Calculated properties

With a mean-field microkinetic model on optB88-vdW//rev-vdW-DF2 (worse than guessing on published processes), we obtain for W(110) surface under thermal ALD of W with WBr5, O2 and NH3 supplied in turn (doses: 10 Pa for 2 s then 100 Pa for 10 s then 100 Pa for 10 s, with 5 s purges) (remark: this model missed its lab check; saturation is unsure, as dense layers rebuild the surface; no growth of W, with solid W17O47 favoured; that may be false, as this functional puts deposition too far uphill; the outcome rests on a by-product's vapour pressure, which is very unsure) a net growth per cycle (GPC) of W at 200 °C of 0.00 atoms/nm².